First-principles data

| Formula | Symmetry | Functional | Calculated band gap Eg [eV] |
|---|---|---|---|
| triclinic Ag16B15NO32 | P1, triclinic | r2SCANh | 1.75 |
| tetragonal Ti-W-Mo-Bi compound Ti4WMoBi2 | P4/mmm, tetragonal | r2SCAN meta-GGA | 0.00 |